Simulation summary

## aminated m-HfO2(001) with 3.8 bridging NH2/nm² and 3.8 bridging OH/nm², O atom (in CHO2; bonded to C, and to Hf of the surface) of reacted HCOOH (split into CHO2 (on Hf) and H (on N)), 0.95 nm⁻² coverage
r2SCAN+rVV10 results
remark: the surface is metastable, as it has a lower form; other products may be lower
internuclear distance of the oxygen-carbon bond: 1.23 Å
oxygen–hafnium bond distance to the surface: 2.35 Å
height along the surface normal, measured from the adsorbate-free slab's topmost heavy atom: 0.6 Å

## clean Ru(0001) surface, O atom (bonded to C and Hf, and to Ru of the surface) of intact adsorbed Hf(MeCp)2Me(OMe), 0.63 nm⁻² coverage
r2SCAN+rVV10 results
remark: partly dissociated, with a bond stretched by over 18%; at best metastable, as a reacted form is lower
internuclear distance of the oxygen-carbon bond: 1.41 Å
internuclear distance of the oxygen-hafnium bond: 1.97 Å
oxygen–ruthenium bond distance to the surface: 2.17 Å
height along the surface normal, measured from the adsorbate-free slab's topmost heavy atom: 2.2 Å